With r²SCAN+rVV10, we obtain for NiPd3Se8 (C2/m) an elastic tensor component C44 of 48.6 GPa, an elastic tensor component C55 of 18.8 GPa, an elastic tensor component C66 of 18.4 GPa, an elastic tensor component C15 of -0.2 GPa, an elastic tensor component C25 of -12.8 GPa and an elastic tensor component C35 of 12.4 GPa.

With r²SCAN, we obtain for the potassium strontium copper hydride KSrCuH4 (P2_1/m, monoclinic) an elastic tensor component C44 of 8.3 GPa, an elastic tensor component C55 of 6.7 GPa, an elastic tensor component C66 of 17.9 GPa, an elastic tensor component C15 of -4.8 GPa, an elastic tensor component C25 of -2.7 GPa and an elastic tensor component C35 of -4.5 GPa.

Calculations on C17H17NO4Zn (C2, monoclinic) with r²SCAN+rVV10 yield an elastic tensor component C44 of 6.6 GPa, an elastic tensor component C55 of 2.2 GPa, an elastic tensor component C66 of 7.8 GPa, an elastic tensor component C15 of -0.6 GPa, an elastic tensor component C25 of 0.4 GPa and an elastic tensor component C35 of 0.6 GPa.

With r²SCAN, we obtain for Ca2Mg3Pt2In (Cm) an elastic tensor component C44 of 43.6 GPa, an elastic tensor component C55 of 25.3 GPa, an elastic tensor component C66 of 31.2 GPa, an elastic tensor component C15 of -1.2 GPa, an elastic tensor component C25 of 2.2 GPa and an elastic tensor component C35 of 2.2 GPa.

Calculations on cadmium orthoborate (P-1, triclinic) with r²SCAN yield an elastic tensor component C11 of 168 GPa, an elastic tensor component C12 of 83.9 GPa, an elastic tensor component C13 of 116 GPa, an elastic tensor component C22 of 125 GPa, an elastic tensor component C23 of 86.1 GPa and an elastic tensor component C33 of 175 GPa.

With r²SCAN, we obtain for Y7Ni2Se2 (Imm2) an elastic tensor component C44 of 24.8 GPa, an elastic tensor component C55 of 37.1 GPa and an elastic tensor component C66 of 42.1 GPa.

Calculations on intermetallic Ba2AuIn3 (Cm, monoclinic) with r²SCAN yield an elastic tensor component C44 of 22.9 GPa, an elastic tensor component C55 of 11.3 GPa, an elastic tensor component C66 of 20.5 GPa, an elastic tensor component C15 of -0.5 GPa, an elastic tensor component C25 of 2.6 GPa and an elastic tensor component C35 of -5.0 GPa.

With r²SCAN, we obtain for iridium ditelluride (C2/m, monoclinic) an elastic tensor component C46 of 3.4 GPa.

Calculations on K3Ho(PO4)2 (P2_1/m, monoclinic) with r²SCAN yield an elastic tensor component C44 of 33.7 GPa, an elastic tensor component C55 of 33.9 GPa, an elastic tensor component C66 of 25.0 GPa, an elastic tensor component C15 of 2.4 GPa, an elastic tensor component C25 of 4.3 GPa and an elastic tensor component C35 of 5.5 GPa.

With r²SCAN, we obtain for intermetallic TaPd2Cu (Pmmn, orthorhombic) an elastic tensor component C11 of 351 GPa, an elastic tensor component C12 of 121 GPa, an elastic tensor component C13 of 156 GPa, an elastic tensor component C22 of 375 GPa, an elastic tensor component C23 of 153 GPa and an elastic tensor component C33 of 357 GPa.

With r²SCAN+rVV10, we obtain for the thallium mercury chloride TlHg5Cl11 (C2/m, monoclinic) an elastic tensor component C46 of -0.1 GPa.

Calculations on rubidium dysprosium double sulfate (Pnna, orthorhombic) with r²SCAN yield an elastic tensor component C44 of 15.3 GPa, an elastic tensor component C55 of 44.6 GPa and an elastic tensor component C66 of 12.7 GPa.

Calculations on Ba2GeBiAs (P2_1/m, monoclinic) with r²SCAN+rVV10 yield an elastic tensor component C46 of -1.6 GPa.

With r²SCAN, we obtain for the iridium palladium silicide IrPdSi (Pnma, orthorhombic) an elastic tensor component C44 of 40.5 GPa, an elastic tensor component C55 of 61.7 GPa and an elastic tensor component C66 of 80.5 GPa.

Calculations on intermetallic Y2IrGa (P2_1/m, monoclinic) with r²SCAN yield an elastic tensor component C11 of 114 GPa, an elastic tensor component C12 of 84.9 GPa, an elastic tensor component C13 of 67.3 GPa, an elastic tensor component C22 of 120 GPa, an elastic tensor component C23 of 85.5 GPa and an elastic tensor component C33 of 94.8 GPa.

Calculations on CoMn2SiO4 (Cm) with r²SCAN+U yield an elastic tensor component C44 of 23.7 GPa, an elastic tensor component C55 of 48.1 GPa, an elastic tensor component C66 of 43.4 GPa, an elastic tensor component C15 of -5.5 GPa, an elastic tensor component C25 of -2.9 GPa and an elastic tensor component C35 of 5.5 GPa.